Computed values

At the HSE06 level, the point defect Zn_C in 4H-SiC (Wyckoff 2b site, 4-fold coordinated by Si, mean neighbour distance 1.88 Å) (remark: a further charge may be stable) shows a highest stable charge q of 4 e and a lowest charge state that is stable of -2 e.